SrAl2Sn2 (P-3m1), 119Sn Mössbauer spectrum by DFT-r2SCAN → Sn isomer shift relative to CaSnO₃ or SnO₂ 1.85 mm/s, nuclear quadrupole splitting of Sn 0.20 mm/s, zz component of the Sn electric-field-gradient tensor in its principal axis system -2.38 ×10²¹ V/m², asymmetry parameter η of the Sn EFG tensor 0.00
monoclinic Bi₂SnPt₂ (P2₁/m, monoclinic), 119Sn Mössbauer effect by r2SCAN+rVV10 → Sn isomer shift relative to CaSnO₃ or SnO₂ 1.99 mm/s, nuclear quadrupole splitting of Sn -1.24 mm/s, zz component of the Sn electric-field-gradient tensor in its principal axis system 14.8 ×10²¹ V/m², asymmetry parameter η of the Sn EFG tensor 0.16
C14H14Sn (P-1), 119Sn Mössbauer spectrum by r2SCAN+rVV10 → Sn isomer shift relative to CaSnO₃ or SnO₂ 1.23 mm/s, nuclear quadrupole splitting of Sn -0.68 mm/s, zz component of the Sn electric-field-gradient tensor in its principal axis system 7.90 ×10²¹ V/m², asymmetry parameter η of the Sn EFG tensor 0.51
monoclinic SnAg₂Te₂ (C2/c, monoclinic), 119Sn Mössbauer effect by r2SCAN+rVV10 → Sn isomer shift relative to CaSnO₃ or SnO₂ 3.59 mm/s, nuclear quadrupole splitting of Sn 0.62 mm/s, zz component of the Sn electric-field-gradient tensor in its principal axis system -6.90 ×10²¹ V/m², asymmetry parameter η of the Sn EFG tensor 0.70
La2SnSe (Cmcm), 119Sn Mössbauer spectrum by r2SCAN+rVV10 → Sn isomer shift relative to CaSnO₃ or SnO₂ 1.97 mm/s, nuclear quadrupole splitting of Sn 1.42 mm/s, zz component of the Sn electric-field-gradient tensor in its principal axis system -16.8 ×10²¹ V/m², asymmetry parameter η of the Sn EFG tensor 0.34
orthorhombic Sn₂AlY₂ (Immm, orthorhombic), 119Sn Mössbauer effect by DFT-r2SCAN → Sn isomer shift relative to CaSnO₃ or SnO₂ 1.89 mm/s, nuclear quadrupole splitting of Sn -1.56 mm/s, zz component of the Sn electric-field-gradient tensor in its principal axis system 16.6 ×10²¹ V/m², asymmetry parameter η of the Sn EFG tensor 0.92
KSn2(PO4)3 (R-3c), 119Sn Mössbauer spectrum by DFT-r2SCAN → Sn isomer shift relative to CaSnO₃ or SnO₂ -0.37 mm/s, nuclear quadrupole splitting of Sn 0.09 mm/s, zz component of the Sn electric-field-gradient tensor in its principal axis system -1.05 ×10²¹ V/m², asymmetry parameter η of the Sn EFG tensor 0.00
tetragonal SnAu₇Ca₂ (P-4m2, tetragonal), 119Sn Mössbauer effect by DFT-r2SCAN → Sn isomer shift relative to CaSnO₃ or SnO₂ 2.05 mm/s, nuclear quadrupole splitting of Sn 0.63 mm/s, zz component of the Sn electric-field-gradient tensor in its principal axis system -7.57 ×10²¹ V/m², asymmetry parameter η of the Sn EFG tensor 0.00
triclinic SnAuPSe₃ (P-1, triclinic), 119Sn Mössbauer effect by r2SCAN+rVV10 → Sn isomer shift relative to CaSnO₃ or SnO₂ 3.23 mm/s, nuclear quadrupole splitting of Sn 0.96 mm/s, zz component of the Sn electric-field-gradient tensor in its principal axis system -11.3 ×10²¹ V/m², asymmetry parameter η of the Sn EFG tensor 0.36
monoclinic SnBaS₂ (Pm, monoclinic), 119Sn Mössbauer effect by r2SCAN+rVV10 → Sn isomer shift relative to CaSnO₃ or SnO₂ 2.93 mm/s, nuclear quadrupole splitting of Sn 1.91 mm/s, zz component of the Sn electric-field-gradient tensor in its principal axis system -23.0 ×10²¹ V/m², asymmetry parameter η of the Sn EFG tensor 0.17
rhombohedral Sn₂Ti₅C₃ (R-3m, rhombohedral), 119Sn Mössbauer effect by DFT-r2SCAN → Sn isomer shift relative to CaSnO₃ or SnO₂ 2.04 mm/s, nuclear quadrupole splitting of Sn 2.43 mm/s, zz component of the Sn electric-field-gradient tensor in its principal axis system -29.3 ×10²¹ V/m², asymmetry parameter η of the Sn EFG tensor 0.00
cubic Sn₃RuLa (Pm-3n, cubic), 119Sn Mössbauer effect by DFT-r2SCAN → Sn isomer shift relative to CaSnO₃ or SnO₂ 1.99 mm/s, nuclear quadrupole splitting of Sn -1.73 mm/s, zz component of the Sn electric-field-gradient tensor in its principal axis system 18.4 ×10²¹ V/m², asymmetry parameter η of the Sn EFG tensor 0.91
cubic SnY₄Sb₃ (Pm-3m, cubic), 119Sn Mössbauer effect by r2SCAN+rVV10 → Sn isomer shift relative to CaSnO₃ or SnO₂ 2.00 mm/s, nuclear quadrupole splitting of Sn 0.00 mm/s
triclinic C₈H₂₈Cl₈N₄O₂Sn (P-1, triclinic), 119Sn Mössbauer effect by r2SCAN+rVV10 → Sn isomer shift relative to CaSnO₃ or SnO₂ 0.67 mm/s, nuclear quadrupole splitting of Sn 0.09 mm/s, zz component of the Sn electric-field-gradient tensor in its principal axis system -1.05 ×10²¹ V/m², asymmetry parameter η of the Sn EFG tensor 0.72
orthorhombic SnAgY₂ (Amm2, orthorhombic), 119Sn Mössbauer effect by DFT-r2SCAN → Sn isomer shift relative to CaSnO₃ or SnO₂ 1.76 mm/s, nuclear quadrupole splitting of Sn 0.40 mm/s, zz component of the Sn electric-field-gradient tensor in its principal axis system -4.77 ×10²¹ V/m², asymmetry parameter η of the Sn EFG tensor 0.07
tetragonal SnCdHgSe₄ (I-4, tetragonal), 119Sn Mössbauer effect by r2SCAN+rVV10 → Sn isomer shift relative to CaSnO₃ or SnO₂ 1.61 mm/s, nuclear quadrupole splitting of Sn 0.15 mm/s, zz component of the Sn electric-field-gradient tensor in its principal axis system -1.76 ×10²¹ V/m², asymmetry parameter η of the Sn EFG tensor 0.00